Simulation summary

NaLiWO4 in I-4; HSE06; electron effective mass m*: 0.83 mₑ
Ca2Hf2S3O3 in Fmm2; HSE06; electron effective mass m*: 0.45 mₑ
Cs6OSe2 in P-3m1, on the lattice of Rb6OSe2; r²SCAN; electron effective mass m*: 0.73 mₑ
Sr3As2 in Fdd2; PBEsol; electron effective mass m*: 0.18 mₑ
ordered In0.4Ga0.6P in Imm2; mBEEF; electron effective mass m*: 0.11 mₑ
Hf3Br2Cl4 in P3m1; rev-vdW-DF2; electron effective mass m*: 0.56 mₑ
TlPbGeO3F in P-6m2; PBEsol (remark: doubtful); electron effective mass m*: 0.82 mₑ
Hf2FePtSb2 in I-42d, +1.2% biaxial strain in the (001) plane; PBEsol (remark: doubtful); electron effective mass m*: 2.66 mₑ
LaLuAl2O6 in P4/mmm, at 12 GPa; TPSS; electron effective mass m*: 0.45 mₑ
Cs3PSeS2 in Cc; vdW-DF3-opt1; electron effective mass m*: 0.68 mₑ
Na2LaYS4 in I-4m2; MVS; electron effective mass m*: 0.45 mₑ
CaGa4O7 in C2/c, +2.4% uniaxial strain along [100]; r²SCAN; electron effective mass m*: 0.37 mₑ